DFT results

Q: What does harmonic transition-state theory on optB88-vdW//rev-vdW-DF2 give for the reaction Rh(CH2CHCHCH2)(Cp)* → Rh(CH2CHCHCH2)* + (Cp)* on Rh(211) precovered with 7.9 NH per nm² (1.78 nm² cell) (remark: the same calculation in rev-vdW-DF2 missed its lab check on clean surfaces' barriers; may be too fast, as any rise to the separated fragments isn't counted)?
A: The log10 of the forward rate constant in s⁻¹ at 200 °C is 7.6, the log10 of the forward rate constant in s⁻¹ at 300 °C is 8.3, the log10 of the forward rate constant in s⁻¹ at 400 °C is 8.9 and the log10 of the reactive sticking probability at 300 °C, assuming no blocking by the layer is -0.1.